r2SCAN gives CsTlIrF6 (P312) a nearest neighbours (Ir–F) of 1.95 Å, a nearest neighbours (Tl–F) of 2.73 Å and a nearest neighbours (Cs–F) of 3.03 Å.